Calculated properties

We ran vdW-DF2 on neutral hydrogen at an interstitial site in Pt9NiSi5 (I-4m2, no. 119) (periodic cell with 30 atoms) and found that its DOS near EF (about ±0.4 eV) is 0.319 states/eV per atom.
When a neutral Sn vacancy (site 3 of 3) in InAuNiSn (P3m1) (36-atom cell) is calculated with hybrid DFT (HSE06), the DOS near EF (about ±0.4 eV) is 0.380 states/eV per atom.
We ran SOGGA on a titanium atom occupying a hafnium lattice site in HfZr3STe7 (P3m1, no. 156) (substitution level 1/4) and found that its DOS near EF (about ±0.4 eV) is 0.335 states/eV per atom.
We ran DFT (r2SCAN) on Hf6InSb (Pm-3, no. 200) and found that its DOS near EF (about ±0.4 eV) is 1.020 states/eV per atom.
We ran mBEEF on BaCuBi (P-6m2, no. 187) and found that its DOS near EF (about ±0.4 eV) is 0.240 states/eV per atom.
We ran DFT (r2SCAN) on a neutral fluorine monovacancy (site 3 of 6) in AuSb2F12 (P-1, no. 2) (periodic cell with 30 atoms) (remark: doubtful: a missing or small moment may come from starting with too little spin, or none) and found that its DOS near EF (about ±0.4 eV) is 0.192 states/eV per atom.
We ran DFT (PBEsol) on a cadmium atom occupying a gallium lattice site in AuCu2GaTe4 (I-42m, no. 121) (substitution level 1/4) and found that its DOS near EF (about ±0.4 eV) is 0.537 states/eV per atom.
When neutral ruthenium on the silver site in TiRuAgAl (I-4m2, no. 119) (periodic cell with 36 atoms) is calculated with DFT (r2SCAN), the DOS near EF (about ±0.4 eV) is 0.507 states/eV per atom.